Computed values

Task: estimate the r2SCAN+rVV10 with HSE06 band edges result for In6S7(001) with an InS(010) overlayer.
Answer: valence band offset of InS with respect to In6S7 -0.357 eV and conduction band offset of InS with respect to In6S7 0.825 eV

Task: estimate the r2SCAN+rVV10 with HSE06 band edges result for SiC(110) (F-43m) with a Si(110) overlayer.
Answer: valence band offset of Si with respect to SiC 1.40 eV and conduction band offset of Si with respect to SiC 0.292 eV
Measurements on the interface of Si with SiC find a valence band offset of 1.75 eV (Si's edge is the higher, not a direct junction; aligned via common SiO2 conduction band edge; (100)Si; same for all SiC polytypes and faces, internal photoemission).

Task: estimate the r2SCAN+rVV10 with HSE06 band edges result for a film of Ta2C(0001) on GaGeTe(0001) (remark: this method failed a lab check: a barrier's change between two metals on one substrate).
Answer: n-type Schottky barrier 0.422 eV and p-type Schottky barrier 0.382 eV

Q: What does r2SCAN+rVV10 with HSE06 band edges give for CaS(100) with a SrZnO2(001) overlayer?
A: The valence band offset of SrZnO2 with respect to CaS is -0.722 eV and the conduction band offset of SrZnO2 with respect to CaS is -0.262 eV.